Computed values

Within r2SCAN with HSE06 band edges, magnesium-site lithium (Li_Mg) in ilmenite-type MgSnO3 in No. 148 (in the growth that favours it most) is found to have a midgap formation energy of 1.18 eV.

Within r2SCAN with HSE06 band edges, Co on Cu's site in Cu2InAlS4 in I-4 (site 2a at 0 0 0, in the growth that favours it most) (remark: further charges may be stable) is found to have a midgap formation energy of 0.20 eV.